Task: estimate the PBEsol result for strontium boride (SrB6) (Pm-3m) (remark: without LO-TO splitting).
Answer: ω_max(Γ) 1227 cm⁻¹

Q: What does MACE-MPA-0 (machine-learned potential) give for sodium lanthanum titanium oxide (NaLaTi2O6) (P4/mmm) (remark: without LO-TO splitting)?
A: The ω_max(Γ) is 781 cm⁻¹.